Computed values

a free-standing (111) film of 5 cation layers cut from polar orthorhombic (Pca21) ZrO2 (polar axis c, with 1 HCl taken up on each face per 46 Å² cell) was studied in r2SCAN+rVV10 (remark: not checked against measurements; it may have no barrier to the lower form; sensitive to the arrangement of H; only metastable; the k-mesh can miss a band edge), where its electron affinity from the bulk CBM at the positive polar surface equals 3.15 eV.
a free-standing (101) film of 8 cation layers cut from polar orthorhombic (Pca21) Hf0.5Zr0.5O2 (polar axis c, Hf and Zr in alternate planes, with 1 × (O replaced by N on the positive face and H⁺ added on the negative face) per 37 Å² cell) was studied in r2SCAN+rVV10 (remark: not checked against measurements; sensitive to the arrangement of H; the k-mesh can miss a band edge), where its electron affinity from the bulk CBM at the positive polar surface equals 2.29 eV.
Within one-shot HSE06 on r2SCAN+rVV10 orbitals and geometries, an isolated slab of 6 cation layers cleaved from bulk rutile GeO2 (P42/mnm) along the (101) plane (2×1 slab model with a 46 Å² cross section, 5 HF added to each of its two faces) (remark: not checked against measurements; some molecules are loosely bound and turn easily; sensitive to the arrangement of H; the k-mesh can miss a band edge) is found to have an electron affinity (EA) from the bulk conduction band minimum, higher-vacuum-level face of 5.34 eV and an EA (bulk band edge, lower-vacuum-level surface) of 4.82 eV.
a vacuum-separated HfO2 (011) slab containing 8 cation planes and constructed from the antipolar orthorhombic structure (space group Pbca) (Miller indices referred to a 10.0 × 5.2 × 5.0 Å cell, 6 H2O adsorbed per 72 Å² surface cell on each side) was studied in r2SCAN+rVV10 (remark: not checked against measurements; some molecules are loosely bound and turn easily; sensitive to the arrangement of H; the k-mesh can miss a band edge), where its electron affinity (EA) based on the bulk conduction band edge, averaged over the top and bottom surfaces equals 1.35 eV.